DFT results

compound  symmetry  system  method  result  experiment
Nb2Se5  Pbam  under 2 GPa pressure  revTPSS  calculated band gap 0.0 eV  -
manganese aluminum (MnAl)  Pm-3m  -  PBEsol  density 5.504 g/cm³; mean distance to the nearest neighbour 2.523 Å; lattice constant a 2.913 Å; mean distance from the Mn site to its 8 nearest neighbours 2.523 Å  a = 2.98 Å (CsCl type); MnAl (τ (L1_0), P4/mmm): density 5.2 g/cm³